Computed values

- Sc<sub>3</sub>InSe [No. 11]: DFT-r2SCAN elastic constant (C11) 126 GPa, elastic constant (C12) 61.4 GPa, elastic constant (C13) 45.6 GPa, elastic constant (C22) 88.4 GPa, elastic constant (C23) 58.6 GPa, elastic constant (C33) 115 GPa
- AgW<sub>2</sub>O<sub>2</sub>F<sub>9</sub> [No. 13]: r2SCAN+rVV10 elastic constant (C44) 11.0 GPa, elastic constant (C55) 12.5 GPa, elastic constant (C66) 9.8 GPa, elastic constant (C15) 2.4 GPa, elastic constant (C25) -1.9 GPa, elastic constant (C35) 1.8 GPa
- Ba2Ag5GaAl4 [Amm2]: DFT-r2SCAN elastic constant (C44) 30.5 GPa, elastic constant (C55) 46.4 GPa, elastic constant (C66) 33.9 GPa
- Pd<sub>4</sub>Zn<sub>3</sub>Al<sub>2</sub> [No. 12]: DFT-r2SCAN elastic constant (C44) 60.7 GPa, elastic constant (C55) 48.1 GPa, elastic constant (C66) 84.3 GPa, elastic constant (C15) 29.6 GPa, elastic constant (C25) -19.0 GPa, elastic constant (C35) -13.6 GPa
- SrNi<sub>2</sub>F<sub>6</sub> [No. 162]: r2SCAN+U elastic constant (C11) 122 GPa, elastic constant (C12) 67.1 GPa, elastic constant (C13) 62.2 GPa, elastic constant (C33) 92.8 GPa, elastic constant (C44) 41.1 GPa, elastic constant (C15) 12.9 GPa
- CaCO<sub>3</sub> [No. 2]: DFT-r2SCAN elastic constant (C45) 3.0 GPa, elastic constant (C46) 13.2 GPa, elastic constant (C56) -1.9 GPa
- Pd4Pt4Bi [I4/mmm]: DFT-r2SCAN elastic constant (C11) 255 GPa, elastic constant (C12) 146 GPa, elastic constant (C13) 180 GPa, elastic constant (C33) 240 GPa, elastic constant (C44) 69.5 GPa, elastic constant (C66) 28.2 GPa
- ScHfZn [No. 107]: DFT-r2SCAN elastic constant (C11) 149 GPa, elastic constant (C12) 51.1 GPa, elastic constant (C13) 74.1 GPa, elastic constant (C33) 123 GPa, elastic constant (C44) 81.4 GPa, elastic constant (C66) 40.4 GPa